DFT results

Formula	Symmetry	Case	Functional	Remark	Result
wurtzite AlN	P63mc	N on Al's site, net spin 1 μB at charge +3 and 0 μB at charge +2, in a metastable form at charge +2	HSE06	such values missed their lab check	structural relaxation energy of the q = +3 state from the atomic positions of the q = +2 state 0.86 eV; Huang-Rhys parameter for charge state +3, from the relaxed geometry of charge state +2 14; ħΩ (charge +3, +3/+2 configuration coordinate) 55 meV; structural relaxation energy of the q = +2 state from the atomic positions of the q = +3 state 0.88 eV; Huang-Rhys parameter for charge state +2, from the relaxed geometry of charge state +3 14; ħΩ (charge +2, +3/+2 configuration coordinate) 58 meV
beta-N4Si3	P63/m	N on the Si site, total magnetic moment 0 μB for q = -3 and 1 μB for q = -4, metastable configuration at q = -3	r²SCAN	a lower electronic state was found; one charge is never the lowest (negative U); the same atoms are lower as another defect; an unsure charge correction; from an extrapolated curve; such values missed their lab check	structural relaxation energy of the q = -4 state from the atomic positions of the q = -3 state 3.43 eV